Computed values

When BaAg₂Hg₂S₄ (space group P4/nbm, no. 125) is calculated with hybrid DFT (HSE06), the calculated minimum vertical gap between the valence and conduction bands is 2.33 eV. We ran DFT (r2SCAN) on Cd3SiO5 (space group P4/nmm) and found that its calculated density is 6.35 g cm⁻³, its energy relative to the most stable decomposition products is 1 meV atom⁻¹ and its cohesive energy (E_coh) is 4.34 eV/atom. When CsMoF4 (space group P2/m) is calculated with DFT (r2SCAN), the calculated Eg is 2.60 eV. When Ca3Sc2Ge3O12 (space group Ia-3d) is calculated with DFT (r2SCAN), the calculated Eg is 4.30 eV. When NaLu₂TaO₄F₄ (space group I-42m, no. 121) is calculated with DFT (r2SCAN), the r2SCAN electronic dielectric constant is 3.14. When BaSr2MgSi2O8 (space group P-3m1) is calculated with hybrid DFT (HSE06), the net magnetic moment μ is 0.00 μB/atom. When β-Ni₂P₂O₇ is calculated with r2SCAN+U, the largest local moment is 1.74 μB, the net magnetization is 0.00 T and the magnetic energy difference ΔE = E_other − EFM (lowest-energy other order) is -4 meV per magnetic atom. We ran DFT (r2SCAN) on Pb2GeSiO6 (space group Pmn21) and found that its calculated density is 6.43 g cm⁻³, its energy relative to the most stable decomposition products is 38 meV atom⁻¹ and its cohesive energy (E_coh) is 5.09 eV/atom. When LiInSi2Se6 (space group I-42d) is calculated with r2SCAN+rVV10, the volume per atom is 25.2 Å³ per atom. When NiFeReO6 (space group P42nm) is calculated with r2SCAN+U, the calculated minimum vertical gap between the valence and conduction bands is 1.47 eV. When Hf₃N₃SeCl (space group R-3m, no. 166) is calculated with r2SCAN+rVV10, the volume per atom is 15.6 Å³ per atom. We ran DFT (r2SCAN) on Ω-U₂Mo and found that its calculated Eg is 0.00 eV. We ran DFT (r2SCAN) on RbCa(NH2)3 (space group C2/c) and found that its E_f is -0.59 eV/atom. When BaVRuH₆ (space group Fdd2, no. 43) is calculated with a test of r2SCAN's magnetic order (no splitting calculated), the mean AM spin splitting at the HSE06 level is 0.000 eV. We ran hybrid DFT (HSE06) on KAlSiS₄ (space group P422, no. 89) and found that its calculated minimum vertical gap between the valence and conduction bands is 4.60 eV. When TlNO₃ (space group P3₁, no. 144) is calculated with DFT (r2SCAN), the energy relative to the most stable decomposition products is -78 meV atom⁻¹. When NaLuSn (space group Pnma, no. 62) is calculated with hybrid DFT (HSE06), the calculated Eg is 0.91 eV. When γ-PdCl₂ is calculated with rev-vdW-DF2, the calculated density is 4.43 g cm⁻³. As measured, PdCl2 (orthorhombic, Pnnm) has a density of 4 g/cm³ (291 K). When Mg₃Zr₂N₄ (space group R-3m, no. 166) is calculated with DFT (r2SCAN), the volume per atom is 14.1 Å³ per atom. When Li₂MoO₄ (space group I-42d, no. 122) is calculated with DD-r2SCANH with spin-orbit coupling, the calculated Eg is 7.59 eV. When NaCuFeF₆ (space group C2, no. 5) is calculated with DFT (r2SCAN), the largest local moment is 3.96 μB and the net magnetization is 0.40 T. We ran DFT (r2SCAN) on Li₂MgSiO₄ (space group I-42m, no. 121) and found that its calculated minimum vertical gap between the valence and conduction bands is 5.98 eV. We ran DFT (r2SCAN) on TaMnB (space group P-62m) and found that its calculated Eg is 0.00 eV. We ran r2SCAN+rVV10 on InTaS2 (space group P-3m1) and found that its net magnetic moment μ is 0.00 μB/atom.